C in a subsurface interstitial site of stepped Ru(10-15), 1.0 C atoms/nm², most stable site 2.15 to 4.3 Å deep by rev-vdW-DF2 => largest displacement of a host atom 0.14 Å, strain energy of the host lattice 0.78 eV
saddle-point configuration for an inward O hop at the Cu(100) surface, the most weakly bound atom of an adsorbed layer of 5.1 O atoms/nm² (3 per cell), with the others left on the surface, between its most stable site up to 2.15 Å deep and that 2.15 to 4.3 Å deep by rev-vdW-DF2 => largest displacement of a host atom (in the cell, from all its O atoms together) 0.77 Å, strain energy of the host lattice (in the cell, from all its O atoms together) 2.11 eV
the transition state for diffusion of B into the Al/Ru-terminated RuAl(110) surface, 1.3 B atoms/nm², between its most stable site up to 2.15 Å deep and that 2.15 to 4.3 Å deep by rev-vdW-DF2 => largest displacement of a host atom 0.92 Å, strain energy of the host lattice 2.28 eV
subsurface F_i in Rh(110), 1.6 F atoms/nm², most stable site 2.15 to 4.3 Å deep by rev-vdW-DF2 => largest displacement of a host atom 0.66 Å, strain energy of the host lattice 2.91 eV